Q: What does rev-vdW-DF2//r²SCAN+rVV10 give for the reaction O-H* + SiI4 → O-SiI3* + HI (first ligand exchange) on SiO2 (amorphous, OH coverage 4.1 nm⁻²) (lateral cell size 1.45 nm²) (remark: not checked against measurements; one patch of a glass that a learned potential made)?
A: The binding energy of the reactant to the surface (negative if bound) is -0.78 eV, the energy of the separated products relative to the separated reactants is -0.45 eV, the E_rxn at the preferred site among those considered (non-interacting reactants to non-interacting products) is -0.70 eV, the energy of the adsorbed products relative to the separated reactants, prior to desorption is -0.70 eV and the energy required to desorb the gaseous product is 0.25 eV.

Q: What does ωB97M-V//r²SCAN+rVV10 with a CCSD(T) cluster correction give for the reaction SiHCl3(g) + H* → SiHCl2* + HCl(g) (exchange with a surface group; the two bonds swap partners) at a surface Ge atom on Ge(001)-(2×1):H (lateral cell area of 2.56 nm²) (remark: not checked against measurements)?
A: The E_ads of the unreacted molecule (negative = bound) is -0.41 eV, the overall reaction energy, from separated reactants to separated products is 0.34 eV, the ΔE_rxn from the separated reactants to the adsorbed products, prior to desorption is 0.12 eV and the ΔE_des of the gaseous product is 0.21 eV.

Q: What does r²SCAN+rVV10 give for the etch step (*N)2(*NH)SiCl + HF(g) → (*N)(*NH)SiClF + *NH (HF breaking the Si-N back bond (to *N)) on (0001) surface of β-Si3N4 terminated by Cl (6.0 nm⁻²) and NH (6.0 nm⁻²) (1.50 nm² slab model) (remark: not checked against measurements)?
A: The adsorption energy ΔE_ads of the unreacted species (more negative = more strongly bound) is -0.18 eV, the energy of the product state with respect to the non-interacting reactants is 0.00 eV and the ΔE_r for the best of the sites examined (separated reactants to product) is -0.10 eV.